DFT results

Calculations on tetragonal Au2CuSb (space group P4/mmm, tetragonal) with SCAN yield a density of states within about 0.2 eV of the Fermi energy of 0.328 states/eV per atom and an average Fermi velocity of 8.078 10⁵ m/s.

With r²SCAN, we obtain for tetragonal Ba2Fe2OSe2Br2 (space group I4/mmm, tetragonal) a density of states within about 0.2 eV of the Fermi energy of 0.182 states/eV per atom, a spin polarisation near the Fermi level of -29.13 % and a largest local magnetic moment (spin contribution) of 3.511 μ_B.

Calculations on alpha-PbO2 (space group Pbcn) (-0.8% uniaxial strain along [100]) with HSE12 yield a computed E_g (direct) of 0.460 eV.

Calculations on trigonal PdRu6Sn4 (space group P3m1, trigonal) (external pressure of 3 GPa) with AM05+SOC yield a density of states within about 0.4 eV of the Fermi energy of 0.986 states/eV per atom and a largest local magnetic moment (spin contribution) of 0.036 μ_B.

Calculations on triclinic ordered AgCd0.5Zn1.5GaS4 (space group P1, triclinic) (external pressure of 6 GPa) with HSE yield a volume of 19.9 Å³ per atom.

Calculations on rhombohedral Au2NiSn (space group R3m, rhombohedral) (shear strain of +5.4% between the [1-100] and [0001] directions) with PET-MAD-S 1.6 (machine-learned potential) yield an energy relative to the unstrained structure of 2.226 meV atom⁻¹ and a τ of 0.714 GPa.

With GGA-PBEsol, we obtain for cubic DyHgPb (space group F-43m, cubic) a net magnetization of 1.48 Bohr magnetons per atom.

With PBEsol+DMFT, we obtain for tetragonal TiTe3 (titanium tritelluride) (space group P4/mmm, tetragonal) a maximum PM-phase persistent d-shell moment of 1.944 μ_B, a largest equal-time local magnetic moment of any d shell of 2.218 μ_B and a ratio of the quasiparticle effective mass to the band mass of 5.018.

Calculations on orthorhombic Al6P4SbAs (space group C222, orthorhombic) with r²SCAN yield a ρ of 3.002 g/cm3, a mean distance to the closest neighbouring atom of 2.414 angstrom, an a of 5.627 angstrom, a b-axis length of 16.86 angstrom, a cell length c of 5.626 angstrom and an average of the 4 shortest interatomic distances from the Al site of 2.437 angstrom.

Calculations on orthorhombic CaZrO3 (space group Pnma) with GGA-PBEsol yield a θ_D^el of 623.3 K.

Calculations on B2 PdCu with r²SCAN (remark: doubtful: the average over energy may be far from the value at the Fermi level itself, and can even change the other way) yield a density of states within about 0.2 eV of the Fermi energy of 0.875 states/eV per atom.

Calculations on tetragonal TaTi6 (space group I4/mmm, tetragonal) with PET-MAD-S 1.6 (machine-learned potential) yield a C11 of 82.67 GPa, a C12 of 137.3 GPa, a C13 of 83.28 GPa, a C33 of 139.5 GPa and a C44 of 36.05 GPa.